Calculated properties

compound, symmetry, system, theory, N(E) within ~0.4 eV of E_F [states/eV per atom]
Ru4Rh5, I4/mmm, "Pd at the Rh position (next to 8 Rh and 4 Ru), 1 of 15 replaced", DFT-PBEsol, 0.985